DFT results

Compound	System	Theory	Remark	Result
bare W(110)	reaction Hf(NMe2)4 → Hf(NMe2)3* + NMe2* (Hf(NMe2)4 = tetrakis(dimethylamido)hafnium) at a full inhibitor layer of pentanenitrile (bound by BuCN → C5H8N* + ½ H2; 2.7 per nm²), 1.48 nm² cell, gas at 10 Pa	transition-state theory on r²SCAN+rVV10	not checked against measurements; the product can fall back, so it assumes a further step that takes 1 s; with estimated vibrations	common logarithm of the net per-site reaction rate in s⁻¹ at 150 °C, competition from other reactions ignored -21.7; common logarithm of the net per-site reaction rate in s⁻¹ at 250 °C, competition from other reactions ignored -21.3; common logarithm of the net per-site reaction rate in s⁻¹ at 350 °C, competition from other reactions ignored -21.1
amorphous HfO2 surface with an OH density of 6.7 nm⁻²	reaction C5H7O2* + H2O → Hacac + OH* at a full inhibitor layer of acetylacetone (enol) (bound by Hacac + OH* → C5H7O2* + H2O; 3.3 per nm²), 1.19 nm² slab cell, gas phase at 10 Pa	transition-state theory on ωB97M-V//r²SCAN+rVV10	r2SCAN+rVV10 missed its lab check on layers' densities and losses; a lower path may exist; one patch of a glass that a learned potential made; the loss may only thin the layer; the saddle may be that of another motion	common logarithm of the net per-site reaction rate in s⁻¹ at 150 °C, competition from other reactions ignored -12.7; common logarithm of the net per-site reaction rate in s⁻¹ at 250 °C, competition from other reactions ignored -10.1; common logarithm of the net per-site reaction rate in s⁻¹ at 350 °C, competition from other reactions ignored -8.3; common logarithm of the net per-site reaction rate in s⁻¹ at 450 °C, competition from other reactions ignored -7.0
wz-CoO(0001) with 5.7 bridging OH nm⁻², as a model of the native oxide on cobalt	reaction O-H* + Hf(NMe2)4 → O-Hf(NMe2)3* + HNMe2 (Hf(NMe2)4 = tetrakis(dimethylamido)hafnium) at a full inhibitor layer of butylphosphonic acid (bound by BuPO3H2 → PC4H10O3* + H*; 2.8 per nm²), 1.40 nm² slab cell, gas phase at 10 Pa	transition-state theory on r²SCAN+rVV10	not checked against measurements; a product has no bond to the surface, and might desorb; a surface atom is drawn up, over an unknown barrier; an unconfirmed saddle; other bonds change too; the true top may be higher; with estimated vibrations	common logarithm of the net per-site reaction rate in s⁻¹ at 150 °C, competition from other reactions ignored 4.1; common logarithm of the net per-site reaction rate in s⁻¹ at 250 °C, competition from other reactions ignored 3.1; common logarithm of the net per-site reaction rate in s⁻¹ at 350 °C, competition from other reactions ignored 1.8
Co(0001) (clean surface)	reaction HfCl4 → HfCl3* + Cl* at a full inhibitor layer of ethanol (bound by EtOH → C2H5O* + ½ H2; 5.4 per nm²), less one molecule per cell,, 1.47 nm² slab cell, gas phase at 10 Pa	transition-state theory on rev-vdW-DF2//r²SCAN+rVV10	not checked against measurements; from a constrained structure, not a true saddle; the inhibitors move aside, over an unknown barrier; the reference layer relaxed to a lower form; the top may be a constrained point on the way into the layer; with estimated vibrations	common logarithm of the net per-site reaction rate in s⁻¹ at 150 °C, competition from other reactions ignored -3.4; common logarithm of the net per-site reaction rate in s⁻¹ at 250 °C, competition from other reactions ignored -2.8
bare Mo(110)	reaction C8H10N* + H2 → PhNMe2 + H* at a full inhibitor layer of N,N-dimethylaniline (bound by PhNMe2 → C8H10N* + ½ H2; 2.0 per nm²), 1.54 nm² cell, gas at 10 Pa	transition-state theory on optB88-vdW//r²SCAN+rVV10	r2SCAN+rVV10 missed its lab check on layers' densities and losses; the loss may only thin the layer	common logarithm of the net per-site reaction rate in s⁻¹ at 150 °C, competition from other reactions ignored -18.2; common logarithm of the net per-site reaction rate in s⁻¹ at 250 °C, competition from other reactions ignored -10.9; common logarithm of the net per-site reaction rate in s⁻¹ at 350 °C, competition from other reactions ignored -7.1; common logarithm of the net per-site reaction rate in s⁻¹ at 450 °C, competition from other reactions ignored -4.9
bare (100) face of TiN	reaction RuCpEt(CO)2 → Ru(C5H5)Et(CO)* + CO* (RuCpEt(CO)2 = dicarbonyl(cyclopentadienyl)(ethyl)ruthenium) at a full inhibitor layer of aniline (bound by aniline → C6H6N* + ½ H2; 4.5 per nm²), 1.78 nm² slab cell, gas phase at 10 Pa	transition-state theory on rev-vdW-DF2//r²SCAN+rVV10	not checked against measurements; from a constrained structure, not a true saddle; the final products' energy is unknown; with estimated vibrations	common logarithm of the net per-site reaction rate in s⁻¹ at 150 °C, competition from other reactions ignored -44.7; common logarithm of the net per-site reaction rate in s⁻¹ at 250 °C, competition from other reactions ignored -36.5; common logarithm of the net per-site reaction rate in s⁻¹ at 350 °C, competition from other reactions ignored -31.0
Cu(110) (clean surface)	reaction HfCl4 → HfCl3* + Cl* at a full inhibitor layer of aniline (bound by aniline → C6H6N* + ½ H2; 3.7 per nm²), 1.08 nm² slab cell, gas phase at 10 Pa	transition-state theory on optB88-vdW//r²SCAN+rVV10	not checked against measurements; from a constrained structure, not a true saddle; the inhibitors move aside, over an unknown barrier; the product can fall back, so it assumes a further step that takes 1 s; with estimated vibrations	common logarithm of the net per-site reaction rate in s⁻¹ at 150 °C, competition from other reactions ignored -7.0; common logarithm of the net per-site reaction rate in s⁻¹ at 250 °C, competition from other reactions ignored -8.1; common logarithm of the net per-site reaction rate in s⁻¹ at 350 °C, competition from other reactions ignored -8.7
amorphous WO3 with 4.1 OH per nm² (a model of tungsten's native oxide), carrying the product of MoO2(acac)2 → MoO2(acac)* + acac*	reaction MoO2(acac)* + H2 → (MoO2(acac)·H2)* (with its H-H bond parted), 1.46 nm² slab cell, gas phase at 10 Pa	transition-state theory on HSE06-D3(BJ)//r²SCAN+rVV10	not checked against measurements; a spin crossing wasn't calculated; one patch of a glass that a learned potential made; other bonds change too; the path was followed in a higher electronic state; the precursor's own reaction is doubtful; with estimated vibrations	common logarithm of the net per-site reaction rate in s⁻¹ at 150 °C, competition from other reactions ignored -16.2; common logarithm of the net per-site reaction rate in s⁻¹ at 250 °C, competition from other reactions ignored -12.6; common logarithm of the net per-site reaction rate in s⁻¹ at 350 °C, competition from other reactions ignored -10.2; common logarithm of the net per-site reaction rate in s⁻¹ at 450 °C, competition from other reactions ignored -8.5
(NH2 + H)/Si(100)-(2×1) (1 NH2 and 1 H per dimer, all NH2 on the same side of the row)	reaction [C4H9S]* + Ru(EtCp)2 → EtCp* + [C4H9S]Ru(EtCp) (Ru(EtCp)2 = bis(ethylcyclopentadienyl)ruthenium) at a full inhibitor layer of butanethiol (bound by BuSH + NH2* → C4H9S* + NH3; 3.4 per nm²), 1.18 nm² slab cell, gas phase at 10 Pa	transition-state theory on rev-vdW-DF2//r²SCAN+rVV10	not checked against measurements; from a constrained structure, not a true saddle; the final products' energy is unknown; with estimated vibrations	common logarithm of the net per-site reaction rate in s⁻¹ at 150 °C, competition from other reactions ignored -55.2; common logarithm of the net per-site reaction rate in s⁻¹ at 250 °C, competition from other reactions ignored -45.3; common logarithm of the net per-site reaction rate in s⁻¹ at 350 °C, competition from other reactions ignored -38.6
Ru(0001) (clean surface)	reaction Ru(tmm)(CO)3 → Ru(tmm)(CO)2* + CO* (Ru(tmm)(CO)3 = tricarbonyl(trimethylenemethane)ruthenium) at a full inhibitor layer of benzenethiol (bound by PhSH → C6H5S* + ½ H2; 1.9 per nm²), 1.57 nm² slab cell, gas phase at 10 Pa	transition-state theory on rev-vdW-DF2//r²SCAN+rVV10	not checked against measurements; from a constrained structure, not a true saddle; the inhibitors move aside, over an unknown barrier; the product can fall back, so it assumes a further step that takes 1 s; the top may be a constrained point on the way into the layer; with estimated vibrations	common logarithm of the net per-site reaction rate in s⁻¹ at 150 °C, competition from other reactions ignored -8.1; common logarithm of the net per-site reaction rate in s⁻¹ at 250 °C, competition from other reactions ignored -9.3; common logarithm of the net per-site reaction rate in s⁻¹ at 350 °C, competition from other reactions ignored -10.1
amorphous SiO2 surface with an OH density of 4.1 nm⁻²	reaction [C2H3O2]* + Mo(MeCp)(CO)2(NO) → [C2H3O2]Mo(MeCp)(CO)(NO)* + CO (Mo(MeCp)(CO)2(NO) = dicarbonyl(methylcyclopentadienyl)(nitrosyl)molybdenum) at a full inhibitor layer of acetic acid (bound by AcOH + OH* → C2H3O2* + H2O; 3.4 per nm²), less one molecule per cell,, 1.45 nm² slab cell, gas phase at 10 Pa	transition-state theory on r²SCAN+rVV10	not checked against measurements; from a constrained structure, not a true saddle; one patch of a glass that a learned potential made; the separated products may be too high; the slab has a lower form; with estimated vibrations	common logarithm of the net per-site reaction rate in s⁻¹ at 150 °C, competition from other reactions ignored -12.5; common logarithm of the net per-site reaction rate in s⁻¹ at 250 °C, competition from other reactions ignored -10.4; common logarithm of the net per-site reaction rate in s⁻¹ at 350 °C, competition from other reactions ignored -9.0
amorphous Al2O3 surface with an OH density of 7.2 nm⁻²	reaction WOCl4 → WOCl3* + Cl* at a full inhibitor layer of aniline (bound by aniline + OH* → C6H6N* + H2O; 4.5 per nm²), less one molecule per cell,, 1.11 nm² slab cell, gas phase at 10 Pa	transition-state theory on optB88-vdW//r²SCAN+rVV10	not checked against measurements; from a constrained structure, not a true saddle; one patch of a glass that a learned potential made; the product can fall back, so it assumes a further step that takes 1 s; the slab has a lower form; with estimated vibrations	common logarithm of the net per-site reaction rate in s⁻¹ at 250 °C, competition from other reactions ignored -24.7; common logarithm of the net per-site reaction rate in s⁻¹ at 400 °C, competition from other reactions ignored -22.5; common logarithm of the net per-site reaction rate in s⁻¹ at 550 °C, competition from other reactions ignored -21.1
amorphous MoO3 with 4.1 OH per nm² (a model of molybdenum's native oxide)	reaction C2H5O* + H2O → EtOH + OH* at a full inhibitor layer of ethanol (bound by EtOH + OH* → C2H5O* + H2O; 3.4 per nm²), 1.46 nm² cell, gas at 10 Pa	transition-state theory on optB88-vdW//r²SCAN+rVV10	r2SCAN+rVV10 missed its lab check on layers' densities and losses; one patch of a glass that a learned potential made; the loss may only thin the layer	common logarithm of the net per-site reaction rate in s⁻¹ at 150 °C, competition from other reactions ignored -2.9; common logarithm of the net per-site reaction rate in s⁻¹ at 250 °C, competition from other reactions ignored -2.3; common logarithm of the net per-site reaction rate in s⁻¹ at 350 °C, competition from other reactions ignored -1.8; common logarithm of the net per-site reaction rate in s⁻¹ at 450 °C, competition from other reactions ignored -1.5
amorphous Si2N2O with 1.7 NH2, 3.4 OH and 3.4 NH per nm²	reaction N-H* + Hf(NMe2)4 → N-Hf(NMe2)3* + HNMe2 (Hf(NMe2)4 = tetrakis(dimethylamido)hafnium) at a full inhibitor layer of (dimethylamino)trimethylsilane (bound by SiMe3(NMe2) + H* → SiC3H9* + C2H7N; 2.5 per nm²), 1.18 nm² cell, gas at 10 Pa	transition-state theory on ωB97M-V//r²SCAN+rVV10	not checked against measurements; its edge-sharing tetrahedra may be unusually reactive; one patch of a glass that a learned potential made; the slab has a lower form; with estimated vibrations	common logarithm of the net per-site reaction rate in s⁻¹ at 150 °C, competition from other reactions ignored -25.4; common logarithm of the net per-site reaction rate in s⁻¹ at 250 °C, competition from other reactions ignored -22.3; common logarithm of the net per-site reaction rate in s⁻¹ at 350 °C, competition from other reactions ignored -20.2
wurtzite-phase ZnO(0001) hydroxylated to a coverage of 5.6 bridge-bonded OH per nm²	reaction HfCl4 → HfCl3* + Cl* at a full inhibitor layer of butanethiol (bound by BuSH + OH* → C4H9S* + H2O; 5.5 per nm²), 1.44 nm² slab cell, gas phase at 10 Pa	transition-state theory on r²SCAN+rVV10	not checked against measurements; a higher saddle may lie on the way; an unconfirmed saddle; in the adsorbed product the ligand only bridges to the surface; other bonds change too; the polar slab has an unscreened field; the product can fall back, so it assumes a further step that takes 1 s; with estimated vibrations	common logarithm of the net per-site reaction rate in s⁻¹ at 150 °C, competition from other reactions ignored -33.5; common logarithm of the net per-site reaction rate in s⁻¹ at 250 °C, competition from other reactions ignored -29.6; common logarithm of the net per-site reaction rate in s⁻¹ at 350 °C, competition from other reactions ignored -27.0
Cu2O(100) with a bridging OH density of 5.6 nm⁻², as a model of the native oxide on Cu	reaction O-[C6H11]* + Ru(EtCp)2 → O-Ru(EtCp)* + [C6H11]EtCp (Ru(EtCp)2 = bis(ethylcyclopentadienyl)ruthenium) at a full inhibitor layer of 3-hexyne (bound by hexyne + H* → C6H11*; 2.8 per nm²), 1.43 nm² slab cell, gas phase at 10 Pa	transition-state theory on r²SCAN+rVV10	not checked against measurements; from a constrained structure, not a true saddle; the final products' energy is unknown; with estimated vibrations	common logarithm of the net per-site reaction rate in s⁻¹ at 150 °C, competition from other reactions ignored -51.4; common logarithm of the net per-site reaction rate in s⁻¹ at 250 °C, competition from other reactions ignored -41.6; common logarithm of the net per-site reaction rate in s⁻¹ at 350 °C, competition from other reactions ignored -35.0